{"compound": "unsupported 8-cation-layer ZrO2 (100) slab cleaved from the tetragonal P42/nmc phase", "system": "3 O replaced with 3 NH per face per 37 Å² surface unit cell, indices based on a 3.6 × 3.6 × 5.2 Å unit cell", "method": "HSE06 on r2SCAN+rVV10 geometries", "remark": "not checked against measurements; it may have no barrier to the lower form; sensitive to the arrangement of H; only metastable", "vacuum-level difference ΔE_vac between the two sides (absolute value) [eV]": 0.08}
{"compound": "unsupported 8-cation-layer HfO2 (112) slab cleaved from the tetragonal P42/nmc phase", "system": "NH3 adsorbed on both surfaces at 3 per 36 Å² each, indexed to lattice parameters 3.6, 3.6 and 5.2 Å", "method": "PBEsol on r2SCAN+rVV10 geometries", "remark": "not checked against measurements; the film left that phase as it relaxed, and what it became depends on the search; some molecules are loosely bound and turn easily; sensitive to the arrangement of H", "vacuum-level difference ΔE_vac between the two sides (absolute value) [eV]": 0.00}
{"compound": "free-standing (001) slab of monoclinic (P21/c) Hf0.5Zr0.5O2 with 6 cation layers", "system": "hafnium and zirconium occupying alternate planes, 2 H2O added to each face of the 27 Å² cell", "method": "HSE06 on r2SCAN+rVV10 geometries", "remark": "not checked against measurements; sensitive to the arrangement of H", "vacuum-level difference ΔE_vac between the two sides (absolute value) [eV]": 0.25, "IE shift vs. bare film (from bulk Ev, avg. of both faces) [eV]": -1.35}
{"compound": "4-cation-layer unsupported (101) slab of anatase TiO2 (space group I41/amd)", "system": "2×1 supercell, 2 × (NH substituted for O) per 39 Å² cell on each surface", "method": "LDA on r2SCAN+rVV10 geometries", "remark": "not checked against measurements; sensitive to the arrangement of H", "vacuum-level difference ΔE_vac between the two sides (absolute value) [eV]": 0.01}